{"formula": "Ba₂EuI₆", "sg": "P6̄2m", "case": "Mössbauer signal from 151Eu nuclei", "xc": "r²SCAN+rVV10", "isomer shift at Eu nuclei (EuF₃ standard) [mm/s]": -14.6, "eQV_zz(Eu) [mm/s]": -8.13, "electric field gradient (EFG) Vzz at europium nuclei [×10²¹ V/m²]": -6.47, "Eu-site field-gradient asymmetry parameter": 0.00}
{"formula": "AgGaMgTe₃", "sg": "Cm", "xc": "r²SCAN+SOC", "magnitude of the valence-band spin splitting [meV]": 9, "valence-band linear Rashba/Dresselhaus spin-splitting coefficient [eV Å]": 0.42, "spin splitting ΔCB [meV]": 0.00, "conduction-band spin-splitting coefficient α [eV Å]": 0.35}
{"formula": "Ac₃K₃PaS₈", "sg": "R3̄m", "xc": "r²SCAN+rVV10", "magnitude of the Pa spin magnetic moment with spin-orbit coupling [μB]": 0.84, "total spin magnetic moment with spin-orbit coupling [μB per formula unit]": 0.93}
{"formula": "Y2CoIr3P4", "sg": "P-4m2", "xc": "DFT (r2SCAN)", "electric field gradient (EFG) Vzz at yttrium nuclei [×10²¹ V/m²]": 0.78, "Y-site field-gradient asymmetry parameter": 0.49, "electric field gradient (EFG) Vzz at cobalt nuclei [×10²¹ V/m²]": -4.88, "Co-site field-gradient asymmetry parameter": 0.00, "abs(CQ) for Co [MHz]": 49.6, "highest nuclear quadrupole resonance frequency of cobalt [MHz]": 10.6}
{"formula": "As₈NiRu₃", "sg": "P2/m", "xc": "DFT (r2SCAN)", "density of states at the Fermi level [per eV per atom]": 0.38}
{"formula": "SbSn", "sg": "I4mm", "xc": "r²SCAN+rVV10", "CIE 1976 lightness": 87, "redness (a*)": 0.00, "CIE 1976 b* coordinate": -2, "C*": 2}
{"formula": "Au₂ORb₄", "sg": "I4/mmm", "xc": "DFT (r2SCAN)", "energy spacing of the two uppermost valence bands [eV]": 0.00}
{"formula": "ordered Hf₀.₅Zr₀.₅Pt₃", "sg": "P4/mmm", "xc": "DFT (r2SCAN)", "V/N [A^3/atom]": 16.2}
{"formula": "LiHf(CO3)(PO4)", "sg": "Pmn21", "xc": "DFT (r2SCAN)", "average partial charge on lithium by Bader partitioning [e]": 0.92, "average partial charge on hafnium by Bader partitioning [e]": 2.82, "average partial charge on carbon by Bader partitioning [e]": 2.35, "average partial charge on phosphorus by Bader partitioning [e]": 3.93, "average partial charge on oxygen by Bader partitioning [e]": -1.43}
{"formula": "HSSeV", "sg": "R3m", "xc": "r²SCAN+rVV10", "electron band mass [m_e]": 1.00}
{"formula": "Ba2NiPt6P", "sg": "R-3m", "xc": "DFT (r2SCAN)", "ρ × λ (worst axis) [×10⁻¹⁶ Ω m²]": 57.0, "spin polarization of the current [%]": 9}
{"formula": "Fe₄NiPt₅", "sg": "P4/mmm", "xc": "DFT (r2SCAN)", "λ_dip (reflectance) [nm]": 720, "reflectivity at the dip [%]": 56}